First-principles data

tantalum titanium carbide Ta3TiC4 (Cmmm) / PBEsol / density 12.37 g/cm³ / mean distance to the nearest neighbour 2.198 Å / lattice constant a 6.233 Å / lattice constant b 8.822 Å / lattice constant c 3.120 Å / mean distance from the Ti site to its 6 nearest neighbours 2.191 Å